ruthenium (space group Pm-3n, #223) by r2SCAN meta-GGA -> density 12.06 g cm⁻³, mean nearest-neighbor separation 2.476 Å, unit-cell edge length a 4.810 Å, first-shell ⟨d⟩ at the Ru site 2.771 Å [measured: Ru (close-packed hexagonal, P63/mmc): density 12.37 g/cm³ (298 K)]
Sn2C3 (space group Imma, #74) by HSE06+D3(BJ) (remark: doubtful: it relaxed to a cell whose proportions differ from the given one's by over 8%) -> formation energy from the elements 1.1 eV/atom
Ag3PO4 (space group Pnma) by HSE06+D3(BJ) -> calculated E_gap 1.8 eV
Ga4Ag2YCa (space group Amm2, #38), uniaxially strained by -1.5% along [100] by r2SCAN meta-GGA -> electronic density of states near the Fermi level (within about 0.2 eV) 0.289 states/eV per atom, E_strained − E_unstrained 1.643 meV atom⁻¹, longitudinal stress in uniaxial tension (+) or compression (−) -1.642 GPa